wurtzite aluminium nitride, Ca_Al-Ca_Al, charge 0, spin 1, about C1 symmetry, nucleus: Al with 4 N at 1.84 to 1.89 Å, 1.84 Å from the atom with the most spin, mean of 2 alike
functional: DFT-HSE06
²⁷Al nuclear quadrupole coupling constant (NQCC): 4.39 MHz
quadrupolar asymmetry parameter ηQ: 0.68
spin density integrated over the atom's Voronoi cell: -0.002 electrons
spin-up minus spin-down s occupation in the atom's PAW sphere: -0.003 electrons
atomic p spin population ρp (PAW sphere): -0.006 electrons
Nd↑ − Nd↓ in the atom's PAW sphere: 0.004 electrons

alpha-Al2O3 [R-3c], Mg on Al's site next to Mg on Al's site, charge 0, spin 1, about Ci symmetry, nucleus: Al with 6 O at 1.83 to 2.01 Å, 1.84 Å from the atom with the most spin, mean of 2 alike
functional: PBEsol on HSE06 geometries
²⁷Al nuclear quadrupole coupling constant (NQCC): 3.47 MHz
spin density integrated over the atom's Voronoi cell: -0.004 electrons